DFT results

crystal; method; distance to the nearest Co atom (at its lowest site) [Å]; height above the clean surface's outermost atom (at its lowest site) [Å]; Bader charge (at its lowest site) [e]; magnitude of its Hirshfeld spin moment (at its lowest site) [μB]
single H adatom on bare CoSi2(111), ending in a Si-Co-Si trilayer; r²SCAN+rVV10; 1.59; 0.86; -0.44; 0.00